DFT results

r2SCAN ΔSCF on r2SCAN+rVV10 geometries gives a surface O atom (bonded to 2 Si, and to Al of the adsorbate; 2.3 Å below the adsorbate-free surface's top heavy atom) beside intact adsorbed AlMe2(OiPr) on amorphous SiO2 with 4.1 Si-CH3 per nm² (coverage 0.69 per nm²) (remark: its lab check passed, but had no case like this; one small patch, and a learned potential made the glass) a core-level O 1s binding energy (from the vacuum level of the adsorbate-free surface, calibrated to one measured line) of 537.28 eV, a core-level O 1s binding-energy shift (relative to the substrate's own line) of -0.06 eV, an initial-state part of the O 1s shift (relative to the substrate's own line) of 0.11 eV and a final-state (screening) part of the O 1s shift (relative to the substrate's own line) of -0.17 eV. PBEsol ΔSCF on r2SCAN+rVV10 geometries gives a surface O atom (bonded to 3 Hf, and to Zr of the adsorbate; 0.4 Å below the adsorbate-free surface's top heavy atom) beside intact adsorbed ZrCl4 on clean monoclinic HfO₂(1̄11) slab (θ = 0.76 nm⁻²) (remark: its lab check passed, but had no case like this; partly dissociated, with a bond stretched by over 18%) a core-level O 1s binding energy (from the vacuum level of the adsorbate-free surface, calibrated to one measured line) of 535.81 eV and a core-level O 1s binding-energy shift (relative to the substrate's own line) of 0.16 eV. r2SCAN ΔSCF on r2SCAN+rVV10 geometries gives a surface O atom (bonded to 2 Al, and to Mo of the adsorbate; 0.4 Å above the adsorbate-free surface's top heavy atom) beside reacted MoF6 (split into F4Mo (on Al and O) and 2 × F (on Al)) on clean (0001)-oriented α-Al₂O₃ surface (θ = 0.73 nm⁻²) (remark: its lab check passed, but had no case like this; other products may be lower; less sure, as electrons probably drifted into a level that the hole pulls down) a core-level O 1s binding energy (from the vacuum level of the adsorbate-free surface, calibrated to one measured line) of 537.05 eV, a core-level O 1s binding-energy shift (relative to the substrate's own line) of 1.71 eV and a final-state (screening) part of the O 1s shift (relative to the substrate's own line) of -0.99 eV.